r2SCAN meta-GGA run on Fe2IrPt [I4/mmm] finished: number of electrons in occupied 3d states per Fe atom = 6.5, occupied Fe 3d band center relative to the Fermi level = -3.79 eV, number of electrons in occupied 5d states per Ir atom = 8.1, occupied Ir 5d band center relative to the Fermi level = -3.26 eV, number of electrons in occupied 5d states per Pt atom = 9.0, occupied Pt 5d band center relative to the Fermi level = -4.21 eV